Computed values

Si₃₂P₄O₇₄ model of phosphosilicate glass with one phosphorus atom per eight silicon atoms, reaction P-O + HF → P-F + H-O of one molecule with one P-O bond, at one 1.56 Å bond picked as typical, with the attacked P bonded to 4 O, and the leaving O to 1 P and 1 Si at an angle of 143° to the bond, before the molecule comes by r2SCAN+rVV10 (remark: the glass is a bond-switching model) → Bader charge of the attacked P 3.77 e, Bader charge of the leaving O -1.60 e
borophosphosilicate glass with three B and two P to 14 Si (modelled as Si28B6P4O75), reaction P=O + H2O → P(OH)-OH of one molecule with one P=O bond, at one 1.46 Å bond picked for a low transition state, with the attacked P bonded to 4 O, and the double bond's O to 1 P, before the molecule comes by r2SCAN+rVV10 (remark: the glass is a bond-switching model) → Bader charge of the attacked P 3.74 e, Bader charge of the double bond's O -1.46 e